hybrid DFT (HSE06) gives In<sub>3</sub>Al<sub>3</sub>P<sub>4</sub>As<sub>2</sub> (space group No. 156) (biaxial ε<sub>∥</sub> = +3%, (0001) plane) a calculated electronic band gap of 1.65 eV.
hybrid DFT (HSE06) gives hafnium digermanide (HfGe<sub>2</sub>) (space group No. 63) a calculated electronic band gap of 0.00 eV. Measurements on it find a band gap of 0 eV (a metal, no gap).
hybrid DFT (HSE06) predicts that Y<sub>2</sub>HfCu<sub>6</sub> (space group No. 191) has a calculated electronic band gap of 0.00 eV.
PBEsol+SOC predicts that iron sesquisulfide (Fe<sub>2</sub>S<sub>3</sub>) (space group No. 148) has a calculated electronic band gap of 0.00 eV.
hybrid DFT (HSE06) predicts that Sr3ZrTi2O9 (space group P-3m1) (on the lattice of Ba3ZrTi2O9) has a calculated electronic band gap of 3.60 eV.
evGW@r²SCAN gives SnZnSe2 (space group P3m1) a calculated electronic band gap of 1.19 eV.
DFT (PBEsol) gives Ag<sub>3</sub>AsSe<sub>3</sub> (space group No. 161) a calculated electronic band gap of 0.41 eV.
DFT (r2SCAN) predicts that V<sub>5</sub>Se<sub>2</sub> (space group No. 139) (under +4.5% shear between [100] and [001]) has a calculated electronic band gap of 0.00 eV.
hybrid DFT (HSE06) predicts that SrCu<sub>2</sub>SiS<sub>4</sub> (space group No. 112) (under 1.5 GPa) has a calculated electronic band gap of 2.03 eV. In the lab, SrCu2SiS4 (trigonal) at ambient pressure shows a band gap of 3.04 eV.
DFT (PBEsol) predicts that ordered Cs<sub>2</sub>CaCl<sub>2</sub>I<sub>0.5</sub>Br<sub>1.5</sub> (space group No. 38) (ε_[010] = -0.5%, uniaxial) has a calculated electronic band gap of 4.42 eV.
HSEsol gives Zr2Ru3PtSi2Ge (space group Amm2) a calculated electronic band gap of 0.00 eV.
DFT (r2SCAN) gives K2CAs2 (space group I4/mmm) (remark: doubtful: it relaxed to a cell whose proportions differ from the given one's by over 8%) a calculated electronic band gap of 1.52 eV.
DFT (PBEsol) predicts that CrNbCN (space group No. 123) (biaxial ε<sub>∥</sub> = +1.6%, (001) plane) has a calculated electronic band gap of 0.00 eV.
DFT (PBEsol) gives NbAu2 (space group P6/mmm) (-4.5% biaxial strain in the (11-20) plane, other dimensions held) a calculated electronic band gap of 0.00 eV.
DFT (PBEsol) gives Ag<sub>2</sub>AsOF<sub>5</sub> (space group No. 44) (biaxial ε<sub>∥</sub> = -2%, (001) plane) a calculated electronic band gap of 1.18 eV.
mTASK gives AlB2N2Sb (space group Imm2) (on the lattice of AlB2N2As) a calculated electronic band gap of 0.00 eV.
HISS predicts that ordered Hf<sub>0.25</sub>Zr<sub>0.75</sub>CoPtIn (space group No. 215) (tetrahedral magnetic structure) has a calculated electronic band gap of 0.00 eV.
HISS gives NbMo2Mn6Si3 (space group C2/m) a calculated electronic band gap of 0.00 eV.
ωB97X gives C2H6Hg (space group P21/c) a calculated electronic band gap of 9.67 eV.
DD-RSH-CAM predicts that Pb<sub>2</sub>ZnGe<sub>2</sub>O<sub>7</sub> (space group No. 113) has a calculated electronic band gap of 4.56 eV.
OFR2 gives InSbSSe<sub>2</sub> (space group No. 156) (ε = +1% along [11-20], all other strain components zero) a calculated electronic band gap of 0.48 eV.
rSCAN gives ZrNi<sub>2</sub>As<sub>2</sub> (space group No. 139) a calculated electronic band gap of 0.00 eV.
PBEsol+DMFT predicts that TlAgMnSnCl<sub>6</sub> (space group No. 146) has a calculated electronic band gap of 3.27 eV.
r²SCANh predicts that Ag<sub>2</sub>HgSiSe<sub>4</sub> (space group No. 31) has a calculated electronic band gap of 0.98 eV.
hybrid DFT (HSE06) predicts that V<sub>4</sub>CoNi<sub>3</sub>Si<sub>4</sub> (space group No. 25) (under 8 GPa) has a calculated electronic band gap of 0.00 eV.
DFT (PBEsol) gives yttrium disulfide (YS<sub>2</sub>) (space group No. 12) a calculated electronic band gap of 1.69 eV.
PBEsol+DMFT predicts that CrCu<sub>5</sub> (space group No. 12) has a calculated electronic band gap of 0.00 eV.
DFT (LDA) predicts that Nb<sub>6</sub>Mo<sub>5</sub>Pt (space group No. 71) has a calculated electronic band gap of 0.00 eV.
DFT (PBEsol) predicts that Mo<sub>2</sub>Ru (space group No. 139) has a calculated electronic band gap of 0.00 eV.
PBEsol+D4 predicts that carbon dioxide (CO<sub>2</sub>) (space group No. 166) has a calculated electronic band gap of 6.57 eV.
evGW0@r²SCAN gives xenon (Xe) (space group No. 225) (under 4 GPa) a calculated electronic band gap of 9.40 eV. Measurements on Xe (solid) at ambient pressure find a band gap of 9.28 eV (Wannier exciton series limit, exciton absorption spectra).
optB88-vdW predicts that ordered InAs<sub>0.875</sub>Sb<sub>0.125</sub> (space group No. 115) has a calculated electronic band gap of 0.00 eV.